Calculated properties

Nb₂ZrCN₂ (No. 139) / PET-OMat-S (machine-learned potential) / ΔEf: -1.00 eV/atom
PdCo₃Ge₂Si₂ (No. 6) / PBE / ΔEf: -0.38 eV/atom
Cd₄ZnTe₅ (No. 160) / AM05 (remark: doubtful: it includes the strain energy of another functional's geometry) / ΔEf: -0.39 eV/atom
NbSi3C2Ge2 (Amm2) / PBE (remark: doubtful: it includes the strain energy of another functional's geometry) / ΔEf: 0.29 eV/atom
Pd₂Ni₆GeSi₇ (No. 6) / PET-OMat-S (machine-learned potential) / ΔEf: -0.44 eV/atom
Cu₂SbBr (No. 156) / PBEsol / ΔEf: -0.01 eV/atom
InAlPSb (No. 156) / optB86b-vdW / ΔEf: -0.14 eV/atom
In₂GaAlP₄ (No. 8) / revTPSS (remark: doubtful: it includes the strain energy of another functional's geometry) / ΔEf: -0.28 eV/atom